Q: What does r²SCAN-D4//ωB97X-D3(BJ) give for the dissociation of gaseous C2F5Cl into CF2Cl and CF3 (parent molecule: chloropentafluoroethane) (remark: not checked against measurements)?
A: The bond dissociation energy at 0 K is 3.59 eV.

Q: What does PBE0-D3(BJ)//ωB97X-D3(BJ) give for the reaction HfFCl2(g) → HfCl2(g) + F(g) (remark: not checked against measurements)?
A: The bond dissociation energy at 0 K is 6.76 eV.

Task: estimate the B2GP-PLYP-D3(BJ)//ωB97X-D3(BJ) result for the reaction IrH2F2(g) → IrH2F(g) + F(g) (remark: not checked against measurements).
Answer: bond dissociation energy at 0 K 4.11 eV

Q: What does PBE0-D3(BJ)//ωB97X-D3(BJ) give for the gas-phase dissociation TiCl4(OH2) → TiCl4 + H2O (remark: not checked against measurements)?
A: The bond dissociation energy at 0 K is 0.30 eV.

Q: What does CCSD(T)//ωB97X-D3(BJ) give for the reaction CoCl2(C2H4)(g) → CoCl(C2H4)(g) + Cl(g) (remark: not checked against measurements)?
A: The bond dissociation energy at 0 K is 2.96 eV.

Task: estimate the r²SCAN-D4//ωB97X-D3(BJ) result for the gas-phase dissociation BMe(NMe3) → BMe + NMe3 (remark: not checked against measurements).
Answer: bond dissociation energy at 0 K 0.67 eV

Q: What does B2GP-PLYP-D3(BJ)//ωB97X-D3(BJ) give for the gas-phase dissociation Zn(CH2tBu)Cl → ZnCl + CH2tBu (remark: not checked against measurements)?
A: The bond dissociation energy at 0 K is 3.07 eV.

Q: What does B2GP-PLYP-D3(BJ)//ωB97X-D3(BJ) give for the gas-phase dissociation P(OMe)2 → P(OMe) + OCH3 (remark: not checked against measurements)?
A: The bond dissociation energy at 0 K is 3.56 eV.

Q: What does CCSD(T)//ωB97X-D3(BJ) give for the gas-phase dissociation PHF → PH + F (remark: not checked against measurements)?
A: The bond dissociation energy at 0 K is 4.63 eV.

Q: What does PBE0-D3(BJ)//ωB97X-D3(BJ) give for the reaction TaCl2Br(g) → TaCl2(g) + Br(g) (remark: not checked against measurements; a ground state's spin is unsure)?
A: The bond dissociation energy at 0 K is 4.06 eV.

Q: What does CCSD(T)//ωB97X-D3(BJ) give for the gas-phase dissociation IrOF2 → IrF2 + O (remark: not checked against measurements; some of this molecule's thresholds have a large triples correction; includes a large, rough spin-orbit shift)?
A: The bond dissociation energy at 0 K is 4.23 eV.

Q: What does B2GP-PLYP-D3(BJ)//ωB97X-D3(BJ) give for the gas-phase dissociation Hf(NCO)3 → Hf(NCO)2 + NCO (remark: not checked against measurements)?
A: The bond dissociation energy at 0 K is 5.45 eV.

Task: estimate the PBE0-D3(BJ)//ωB97X-D3(BJ) result for the gas-phase dissociation W(OMe) → W + OCH3 (remark: not checked against measurements; includes a large, rough spin-orbit shift; a ground state's spin is unsure).
Answer: bond dissociation energy at 0 K 3.54 eV

Q: What does r²SCAN-D4//ωB97X-D3(BJ) give for the dissociation of gaseous Mo(C2H4)(CO)4 into Mo(CO)4 and C2H4 (remark: not checked against measurements)?
A: The bond dissociation energy at 0 K is 1.33 eV.

Q: What does B2GP-PLYP-D3(BJ)//ωB97X-D3(BJ) give for the fragmentation of CdCl into cadmium and chlorine atoms in the vapor phase (remark: not checked against measurements)?
A: The bond dissociation energy at 0 K is 1.84 eV.

Q: What does PBE0-D3(BJ)//ωB97X-D3(BJ) give for the gas-phase dissociation SOCl2 → SOCl + Cl (remark: not checked against measurements)?
A: The bond dissociation energy at 0 K is 2.19 eV.

Q: What does r²SCAN-D4//ωB97X-D3(BJ) give for vapor-phase Au(NH3) splitting into one gold atom and NH3 (remark: not checked against measurements)?
A: The bond dissociation energy at 0 K is 0.73 eV.

Task: estimate the PBE0-D3(BJ)//ωB97X-D3(BJ) result for the reaction MoHF(g) → MoF(g) + H(g) (remark: not checked against measurements).
Answer: bond dissociation energy at 0 K 2.47 eV

Q: What does B2GP-PLYP-D3(BJ)//ωB97X-D3(BJ) give for the gas-phase dissociation TaMeCl3 → TaMeCl2 + Cl (remark: not checked against measurements; a ground state's spin is unsure)?
A: The bond dissociation energy at 0 K is 4.69 eV.

Task: estimate the B2GP-PLYP-D3(BJ)//ωB97X-D3(BJ) result for the gas-phase dissociation Cd(OH)2 → Cd(OH) + OH (remark: not checked against measurements).
Answer: bond dissociation energy at 0 K 3.46 eV

Task: estimate the CCSD(T)//ωB97X-D3(BJ) result for the reaction SbF2Br(g) → SbFBr(g) + F(g) (remark: not checked against measurements).
Answer: bond dissociation energy at 0 K 4.82 eV

Task: estimate the PBE0-D3(BJ)//ωB97X-D3(BJ) result for the gas-phase dissociation ScCl2(OiPr) → ScCl(OiPr) + Cl (remark: not checked against measurements).
Answer: bond dissociation energy at 0 K 5.20 eV

Task: estimate the B2GP-PLYP-D3(BJ)//ωB97X-D3(BJ) result for the gas-phase dissociation AcOnBu → nBu + OAc (parent molecule: butyl acetate) (remark: not checked against measurements).
Answer: bond dissociation energy at 0 K 3.70 eV

Task: estimate the B2GP-PLYP-D3(BJ)//ωB97X-D3(BJ) result for the gas-phase dissociation SiMe3F → SiMe3 + F (remark: not checked against measurements).
Answer: bond dissociation energy at 0 K 6.82 eV

Task: estimate the ωB97M-V//ωB97X-D3(BJ) result for the reaction CCl3O(g) → CCl3(g) + O(g) (parent molecule: trichloromethoxy radical) (remark: not checked against measurements).
Answer: bond dissociation energy at 0 K 3.69 eV

Q: What does PBE0-D3(BJ)//ωB97X-D3(BJ) give for the gas-phase dissociation AsO2Cl → AsO2 + Cl (remark: not checked against measurements)?
A: The bond dissociation energy at 0 K is 2.61 eV.

Q: What does ωB97M-V//ωB97X-D3(BJ) give for the gas-phase dissociation CHF2O → HCOF + F (parent molecule: difluoromethoxy radical) (remark: not checked against measurements)?
A: The bond dissociation energy at 0 K is 1.15 eV.

Task: estimate the B2GP-PLYP-D3(BJ)//ωB97X-D3(BJ) result for the gas-phase dissociation PH2(OiPr) → PH(OiPr) + H (remark: not checked against measurements).
Answer: bond dissociation energy at 0 K 3.16 eV

Task: estimate the r²SCAN-D4//ωB97X-D3(BJ) result for the gas-phase dissociation Si(allyl)Me3 → SiMe3 + allyl (remark: not checked against measurements).
Answer: bond dissociation energy at 0 K 2.89 eV

Q: What does B2GP-PLYP-D3(BJ)//ωB97X-D3(BJ) give for the dissociation of gaseous Ir(CO)2(NO) into Ir(CO)(NO) and CO (remark: not checked against measurements)?
A: The bond dissociation energy at 0 K is 1.37 eV.

Q: What does B2GP-PLYP-D3(BJ)//ωB97X-D3(BJ) give for the reaction SiHBrI2(g) → SiHI2(g) + Br(g) (remark: not checked against measurements)?
A: The bond dissociation energy at 0 K is 3.69 eV.

Task: estimate the ωB97M-V//ωB97X-D3(BJ) result for the gas-phase dissociation ReMe3 → ReMe2 + CH3 (remark: not checked against measurements).
Answer: bond dissociation energy at 0 K 2.53 eV